Relaxed structures from a DFT study of one C atom on free-standing graphene with a Stone-Wales defect

They can include metastable forms, forms that only their symmetry keeps from distorting, and reference structures, such as a clean host or a free molecule. Many lattices were held, and may come from another functional. Learned potentials proposed many of the starting structures, and made any amorphous part.

A sheet (73 C atoms), relaxed in r2SCAN+rVV10:
73
Lattice="14.7365 0 0 -7.3683 12.7622 0 0 0 14" pbc="T T F"
C 5.484 8.073 5.795
C 6.719 8.75 5.792
C 4.254 8.805 5.839
C 5.509 6.677 5.936
C 6.679 10.128 5.854
C 4.24 10.218 5.923
C 6.756 5.985 6.035
C 7.985 6.694 6.039
C 3.031 8.132 5.978
C 7.967 8.11 5.96
C 5.466 10.862 5.964
C 4.281 6 6.076
C 3.05 6.723 6.08
C 1.814 8.871 6.104
C 9.15 8.889 6.15
C 6.771 4.581 6.214
C 9.215 6.004 6.199
C 10.416 6.755 6.25
C -4.347 8.186 6.247
C 0.581 8.181 6.215
C 1.822 10.288 6.185
C 7.779 10.912 6.178
C 3.068 10.975 6.16
C 5.539 3.891 6.329
C 8.007 3.876 6.32
C 4.304 4.607 6.289
C 9.235 4.583 6.318
C 1.827 6.052 6.269
C 0.594 6.769 6.286
C -1.888 8.197 6.325
C -3.129 8.907 6.34
C -0.651 8.895 6.302
C -5.646 10.329 6.309
C 0.598 10.998 6.339
C 8.023 2.462 6.427
C -3.089 6.057 6.353
C -0.633 6.076 6.41
C -1.87 6.779 6.354
C -0.652 10.309 6.368
C 5.679 12.182 6.395
C 0.643 12.409 6.431
C 3.171 12.383 6.389
C 9.28 0.334 6.455
C 6.768 0.356 6.5
C 6.781 1.77 6.478
C 9.268 1.751 6.484
C 5.547 2.485 6.494
C 3.084 3.944 6.512
C 10.47 3.882 6.464
C 11.667 4.638 6.469
C 1.854 4.662 6.491
C -3.153 10.33 6.458
C -1.891 11.017 6.48
C 11.841 0.286 6.553
C 10.509 2.448 6.554
C -0.615 4.679 6.613
C -4.405 11.038 6.557
C 7.159 12.16 6.595
C -1.86 12.429 6.552
C 4.275 0.384 6.688
C 11.762 1.741 6.724
C 4.312 1.803 6.666
C -1.841 3.963 6.665
C 0.632 3.998 6.717
C 3.106 2.555 6.757
C -4.359 12.46 6.81
C 12.905 2.576 6.939
C 1.907 1.909 7.095
C 0.661 2.641 7.059
C 1.89 0.496 7.205
C -0.6 2.038 7.375
C 0.518 0.147 7.482
C -0.39 0.944 8.208

A sheet (73 C atoms), relaxed in r2SCAN+rVV10:
73
Lattice="14.7365 0 0 -7.3683 12.7622 0 0 0 14" pbc="T T F"
C 3.123 3.943 5.945
C 1.89 4.656 5.896
C 1.862 6.055 5.873
C 0.614 6.747 5.923
C 3.091 6.741 5.94
C 0.664 3.976 6.013
C 4.351 4.631 5.997
C -0.611 6.038 6.039
C 4.333 6.041 6.027
C 3.059 8.139 6.041
C 0.595 8.162 5.954
C -0.635 8.872 6.049
C 1.824 8.861 6.001
C 3.139 2.54 6.098
C 5.572 3.909 6.126
C -0.589 4.623 6.108
C -0.645 10.292 6.094
C 1.798 10.273 6.114
C 0.583 10.994 6.117
C 6.74 0.359 6.23
C 4.327 1.794 6.194
C 6.786 1.774 6.248
C 5.566 2.489 6.17
C 0.711 2.614 6.212
C -1.837 6.737 6.176
C -1.857 8.162 6.18
C -1.866 11.006 6.208
C 0.604 12.407 6.219
C 9.221 0.337 6.342
C 4.237 0.378 6.337
C 1.927 1.889 6.282
C 8.029 2.469 6.324
C -1.77 3.854 6.323
C 6.8 4.608 6.264
C -3.038 5.999 6.321
C 5.55 6.728 6.262
C 4.26 8.806 6.317
C 3.007 10.961 6.328
C -1.883 12.424 6.255
C 9.259 1.753 6.401
C 8.026 3.888 6.35
C 10.496 3.865 6.435
C 9.259 4.585 6.426
C 11.724 4.569 6.366
C 6.786 6.024 6.365
C -3.071 8.867 6.383
C -3.081 10.302 6.374
C -0.384 1.823 6.527
C 10.516 2.439 6.482
C 13.022 2.413 6.52
C 9.243 6.008 6.498
C 10.471 6.709 6.46
C 5.512 8.12 6.472
C 4.169 10.191 6.494
C 3.067 12.373 6.453
C 11.758 1.721 6.607
C 8.007 6.731 6.566
C -4.276 8.13 6.563
C -4.402 12.46 6.595
C 11.69 0.284 6.715
C 1.74 0.55 6.664
C -4.266 11.012 6.685
C 7.991 8.135 6.845
C 0.231 0.56 6.93
C 6.701 8.797 6.885
C 9.26 8.817 6.898
C 5.289 10.828 6.944
C 5.397 12.215 7.081
C 6.499 10.147 7.222
C -5.308 10.208 7.239
C 6.787 12.381 7.491
C 7.35 11.108 7.778
C -6.072 10.935 8.127

A sheet (73 C atoms), relaxed in r2SCAN+rVV10:
73
Lattice="14.7365 0 0 -7.3683 12.7622 0 0 0 14" pbc="T T F"
C 7.146 12.38 6.239
C 6.703 8.723 6.448
C 6.618 10.09 6.407
C 4.201 10.167 6.448
C 5.427 10.778 6.407
C 5.471 8.048 6.485
C 4.232 8.764 6.486
C 5.517 6.669 6.714
C 3.015 8.114 6.714
C 7.959 8.101 6.657
C 3.034 10.944 6.657
C 7.682 10.992 6.75
C 5.676 12.15 6.75
C 6.768 5.985 6.803
C 7.996 6.695 6.772
C 1.797 8.855 6.804
C 9.133 8.909 6.811
C 1.798 10.274 6.773
C 3.147 12.365 6.812
C 9.268 0.321 6.944
C 11.799 0.269 6.879
C 4.297 6.014 6.936
C 9.234 5.994 6.919
C 3.058 6.729 6.936
C -4.358 8.188 6.944
C -5.668 10.354 6.879
C 0.572 10.995 6.919
C 9.292 1.733 7.021
C 8.034 3.868 7.014
C 6.796 4.582 6.984
C 9.268 4.571 6.995
C 10.429 6.742 6.978
C 0.568 8.178 6.985
C -3.147 8.915 7.022
C -0.67 8.893 7.014
C -0.678 10.313 6.995
C 0.622 12.404 6.978
C 6.752 0.355 7.101
C 11.807 1.68 7.07
C 6.798 1.77 7.135
C 10.548 2.417 7.058
C 8.045 2.455 7.063
C 5.568 3.901 7.144
C 10.508 3.853 7.075
C 11.716 4.586 7.15
C -3.071 6.026 7.102
C -1.868 6.774 7.136
C 0.592 6.774 7.144
C -1.899 8.196 7.064
C -3.183 10.344 7.058
C -1.919 11.028 7.075
C -4.45 11.066 7.07
C -1.888 12.441 7.149
C 5.578 2.491 7.236
C 4.339 4.636 7.181
C -0.634 6.077 7.236
C 1.843 6.077 7.182
C 4.238 0.401 7.286
C 0.275 0.478 7.345
C 13.047 2.418 7.274
C -1.774 3.872 7.286
C -4.432 12.509 7.274
C 1.776 0.584 7.447
C -0.384 1.831 7.447
C 4.335 1.815 7.369
C 3.126 3.986 7.417
C -0.598 4.663 7.37
C 1.887 4.702 7.417
C 3.164 2.587 7.517
C 0.656 4.035 7.517
C 1.945 1.945 7.6
C 0.71 2.658 7.6
C 6.931 12.006 7.761

A sheet (73 C atoms, net moment 2 μB), relaxed in r2SCAN+rVV10:
73
Lattice="14.7365 0 0 -7.3683 12.7622 0 0 0 14" pbc="T T F"
C -6.772 12.417 6.213
C 1.756 0.325 7
C 14.173 0.325 7
C 4.266 0.353 7
C 6.734 0.362 7.001
C 9.195 0.362 7.001
C 11.663 0.353 7
C -0.619 1.798 7
C 1.812 1.799 7
C 4.277 1.78 7.001
C 6.735 1.779 7.002
C 9.194 1.779 7.002
C 11.653 1.78 7.001
C 0.597 2.509 7
C 3.036 2.484 7.001
C 5.499 2.485 7.002
C 7.965 2.489 7.002
C 10.431 2.486 7.002
C 12.894 2.484 7.001
C -1.854 3.91 7.001
C 0.597 3.924 7.001
C 3.047 3.91 7.001
C 5.505 3.909 7.002
C 7.965 3.909 7.002
C 10.424 3.909 7.002
C -0.632 4.624 7.001
C 1.825 4.624 7.001
C 4.277 4.617 7.002
C 6.734 4.62 7.002
C 9.195 4.62 7.002
C 11.652 4.617 7.001
C -3.086 6.037 7.001
C -0.631 6.04 7.001
C 1.825 6.04 7.001
C 4.279 6.037 7.002
C 6.735 6.039 7.002
C 9.195 6.039 7.002
C -1.858 6.746 7.001
C 0.597 6.747 7.001
C 3.051 6.746 7.002
C 5.508 6.749 7.002
C 10.422 6.749 7.001
C 7.965 6.757 7.002
C -4.312 8.168 7
C -1.856 8.161 7.001
C 0.597 8.163 7.001
C 3.049 8.161 7.001
C 5.505 8.168 7.001
C 7.965 8.168 7.001
C -3.083 8.869 7
C -0.63 8.871 7.001
C 1.823 8.871 7.001
C 4.276 8.869 7.001
C 6.734 8.89 7
C 9.195 8.891 7
C -5.523 10.293 6.999
C -3.075 10.283 7
C -0.628 10.288 7.001
C 1.821 10.288 7.001
C 4.268 10.283 7
C 6.716 10.293 7
C -4.3 10.991 7
C -1.855 10.997 7.001
C 0.596 10.998 7.001
C 3.047 10.997 7.001
C 5.493 10.99 7
C 7.965 11.078 7
C -4.308 12.398 7
C -1.862 12.412 7.001
C 0.597 12.416 7.001
C 3.055 12.412 7.001
C 5.501 12.398 7
C -6.772 12.417 7.787

A sheet (73 C atoms), relaxed in r2SCAN+rVV10:
73
Lattice="14.7365 0 0 -7.3683 12.7622 0 0 0 14" pbc="T T F"
C 7.962 11.721 6.047
C 7.962 10.935 7.317
C -6.772 12.503 7.319
C 1.86 0.405 7.629
C 14.068 0.404 7.626
C -5.51 10.271 7.622
C 6.699 10.27 7.627
C -4.316 10.998 7.669
C 5.504 10.997 7.672
C -4.314 12.441 7.672
C 5.506 12.44 7.671
C 4.282 0.378 7.807
C 11.644 0.378 7.805
C -0.642 1.802 7.777
C 1.833 1.801 7.782
C 0.594 2.51 7.801
C 7.964 8.165 7.799
C 6.725 8.874 7.779
C 9.2 8.873 7.774
C -3.086 10.297 7.804
C 4.276 10.296 7.807
C 6.734 0.374 7.899
C 9.192 0.374 7.899
C 4.283 1.794 7.872
C 6.736 1.795 7.922
C 9.192 1.794 7.92
C 11.645 1.793 7.868
C 3.057 2.506 7.878
C 5.511 2.503 7.923
C 7.963 2.504 7.939
C 10.415 2.502 7.92
C 12.869 2.506 7.874
C -1.862 3.923 7.927
C 0.595 3.915 7.893
C 3.052 3.922 7.931
C 10.418 3.921 7.947
C -0.636 4.628 7.929
C 1.825 4.628 7.931
C 11.646 4.63 7.949
C -3.088 6.045 7.949
C 6.733 6.047 7.93
C 9.194 6.047 7.928
C -1.86 6.754 7.947
C 5.506 6.752 7.93
C 7.963 6.759 7.891
C 10.42 6.752 7.926
C -4.311 8.169 7.872
C -1.857 8.173 7.919
C 0.595 8.171 7.939
C 3.047 8.172 7.923
C 5.501 8.169 7.877
C -3.086 8.882 7.867
C -0.634 8.881 7.92
C 1.823 8.88 7.922
C 4.276 8.881 7.871
C -0.634 10.301 7.899
C 1.824 10.301 7.9
C -1.86 11.008 7.852
C 0.594 11.01 7.905
C 3.049 11.007 7.853
C -1.859 12.43 7.852
C 0.595 12.427 7.905
C 3.05 12.429 7.852
C 5.509 3.921 7.95
C 7.964 3.92 7.95
C 4.28 4.63 7.953
C 6.735 4.63 7.952
C 9.192 4.63 7.951
C -0.633 6.045 7.951
C 1.823 6.045 7.953
C 4.278 6.045 7.953
C 0.594 6.755 7.951
C 3.049 6.754 7.95

A sheet (72 C atoms), relaxed in r2SCAN+rVV10:
72
Lattice="14.7365 0 0 -7.3683 12.7622 0 0 0 14" pbc="T T F"
C 7.595 12.027 5.854
C -6.544 12.323 6.984
C 1.904 0.354 7.511
C 8.038 10.933 7.465
C -5.483 10.246 7.639
C 6.789 10.362 7.724
C -4.262 10.973 7.664
C -4.266 12.402 7.68
C 1.795 1.718 7.757
C -3.053 10.278 7.837
C 4.301 0.357 7.879
C 4.263 1.775 7.924
C 0.48 2.326 7.875
C 3.02 2.463 7.894
C 0.539 3.808 7.948
C 1.784 4.564 7.948
C -4.291 8.155 7.945
C 5.525 8.21 7.939
C 7.97 8.191 7.899
C -3.061 8.858 7.921
C 4.315 8.948 7.945
C 6.753 8.925 7.87
C 9.223 8.86 7.855
C -1.829 10.996 7.93
C 5.603 11.199 7.875
C 6.742 0.371 8.039
C -0.804 1.626 7.958
C 5.486 2.498 8.007
C 3.027 3.886 7.952
C 5.486 3.917 8.018
C -0.647 4.577 8.014
C 4.254 4.619 7.987
C 6.715 4.638 8.047
C -0.625 6.013 8.017
C 1.816 6.007 7.971
C 4.272 6.049 7.981
C 6.725 6.063 8.009
C 9.182 6.059 8.045
C -1.848 6.732 8.027
C 0.599 6.73 7.991
C 10.427 6.744 8.029
C 3.052 6.755 7.97
C 5.503 6.78 7.979
C 7.955 6.771 7.991
C -1.837 8.151 7.985
C 0.617 8.161 7.996
C 3.083 8.2 7.971
C -0.607 8.867 7.989
C 1.847 8.892 7.996
C -0.604 10.291 7.992
C 1.856 10.311 8.028
C 4.35 10.406 7.955
C 0.62 11.01 8.037
C 3.089 11.047 8.031
C -1.841 12.413 7.956
C 5.564 12.657 7.981
C 9.19 0.391 8.108
C 11.646 0.431 8.09
C 6.716 1.793 8.056
C 9.155 1.804 8.133
C 11.57 1.836 8.126
C 7.933 2.51 8.105
C 10.372 2.528 8.146
C 12.824 2.473 8.066
C -1.881 3.893 8.066
C 7.937 3.933 8.091
C 10.39 3.942 8.125
C 9.168 4.647 8.099
C 11.632 4.618 8.094
C -3.086 6.033 8.057
C 0.604 12.43 8.067
C 3.062 12.457 8.086
